Simulation summary

crystal, symmetry, system, theory, remark, result
monoclinic Y6AsSb5, "C2/m, no. 12", "(010) face, 6.4 Å film", DFT-r2SCAN, -, density of states N(E) averaged over approximately EF ± 0.2 eV 0.393 states/eV per atom
moly disilicide, -, "(001)-cut slab, about 8 Å thick, with Al for the outermost Si", DFT (LDA), -, density of states N(E) averaged over approximately EF ± 0.2 eV 0.740 states/eV per atom
rhombohedral Ca4Ga2Al, "R-3m, no. 166", -, TM, -, density of states N(E) averaged over approximately EF ± 0.2 eV 0.547 states/eV per atom
monoclinic Ta5Mo, "C2/m, no. 12", -, MVS, -, density of states N(E) averaged over approximately EF ± 0.2 eV 0.990 states/eV per atom
monoclinic Ca2Mn2P2N, "C2/m, no. 12", -, DFT-r2SCAN, -, density of states N(E) averaged over approximately EF ± 0.2 eV 0.528 states/eV per atom; Voigt–Reuss–Hill shear modulus 58.44 GPa; Young's modulus E in the Hill approximation 146.8 GPa; ν (Hill average) 0.256; longitudinal sound velocity vl (polycrystalline) 6.623 km s⁻¹; shear sound speed (polycrystalline) 3.792 km s⁻¹
tetragonal ScHfRhZn, "P4mm, no. 99", -, r²SCAN+SOC, -, density of states N(E) averaged over approximately EF ± 0.2 eV 0.729 states/eV per atom; average Fermi velocity 3.421 10⁵ m/s
tetragonal NbSn2, "I4/mcm, no. 140", -, DFT-PBEsol, -, density of states N(E) averaged over approximately EF ± 0.2 eV 0.623 states/eV per atom
tetragonal VCr7, "I4/mmm, no. 139", "(100) face, 10.0 Å film", DFT-PBEsol, -, density of states N(E) averaged over approximately EF ± 0.2 eV 0.874 states/eV per atom
tetragonal SrPtZn, "P4/nmm, no. 129", "(100) face, 10.8 Å film", DFT-r2SCAN, -, density of states N(E) averaged over approximately EF ± 0.2 eV 0.345 states/eV per atom
hexagonal LaHfAu2Ga2, "P-6m2, no. 187", -, DFT-HSE06, -, density of states N(E) averaged over approximately EF ± 0.2 eV 0.590 states/eV per atom
trigonal Nb3VGa2C2, "P3m1, no. 156", "(11-20) face, 6.1 Å film", DFT-r2SCAN, -, density of states N(E) averaged over approximately EF ± 0.2 eV 0.645 states/eV per atom
Pt5Ni4, -, "(001)-cut slab, about 8 Å thick ({210} on the underlying cubic axes), with Ir for the outermost Ni", DFT (LDA), -, density of states N(E) averaged over approximately EF ± 0.2 eV 1.681 states/eV per atom; spin polarisation near the Fermi level -15.45 %; max. atomic spin moment ms 0.571 μ_B
hexagonal Ti2Mn3Si, "P63/mmc, no. 194", "(10-10) face, 4.1 Å film", DFT-PBEsol, -, density of states N(E) averaged over approximately EF ± 0.2 eV 1.339 states/eV per atom; spin polarisation near the Fermi level -16.89 %; max. atomic spin moment ms 3.173 μ_B
Zr2TiMoSe8, C2/m, "sheet, 2 layers", DFT-r2SCAN, -, density of states N(E) averaged over approximately EF ± 0.2 eV 0.496 states/eV per atom
Mg4Zr5, I4/mmm, "(100) surface, 14.1 Å film", HSE12s, -, density of states N(E) averaged over approximately EF ± 0.2 eV 0.892 states/eV per atom
tetragonal Ba3SrCa2, "P4/mmm, no. 123", "(110) face, 9.9 Å film", WC, -, density of states N(E) averaged over approximately EF ± 0.2 eV 1.155 states/eV per atom
tetragonal LaOsGe3, "I4mm, no. 107", "(100) face, 4.4 Å film", rMS-RPBEl, -, density of states N(E) averaged over approximately EF ± 0.2 eV 0.553 states/eV per atom
tetragonal IrIn2, "I4/mcm, no. 140", -, r²SCAN+rVV10, -, density of states N(E) averaged over approximately EF ± 0.2 eV 0.449 states/eV per atom
In4SbTe3, I4/mmm, "(100) surface, 15.3 Å film", DFT-PBEsol, doubtful, density of states N(E) averaged over approximately EF ± 0.2 eV 0.399 states/eV per atom
tetragonal TiAl3N4, "I4/mmm, no. 139", "(100) face, 10.3 Å film", DFT-r2SCAN, -, density of states N(E) averaged over approximately EF ± 0.2 eV 0.326 states/eV per atom
tetragonal HfZr2Ga2, "P4/mbm, no. 127", "(100) face, 10.8 Å film", DFT-HSE06, -, density of states N(E) averaged over approximately EF ± 0.2 eV 0.873 states/eV per atom
Zr2NiAsP, P63/mmc, -, DFT-PBEsol, -, density of states N(E) averaged over approximately EF ± 0.2 eV 0.182 states/eV per atom; Voigt–Reuss–Hill shear modulus 85.36 GPa; Young's modulus E in the Hill approximation 218.1 GPa; elastic stiffness c11 287.0 GPa; elastic stiffness c12 116.2 GPa; elastic stiffness c13 122.6 GPa
hexagonal Zr2BTe, "P63/mmc, no. 194", -, DFT-HSE06, -, density of states N(E) averaged over approximately EF ± 0.2 eV 0.402 states/eV per atom
NiBiSe, -, "(001)-cut slab, about 9 Å thick, with In for the outermost Bi", BEEF-vdW, -, density of states N(E) averaged over approximately EF ± 0.2 eV 0.569 states/eV per atom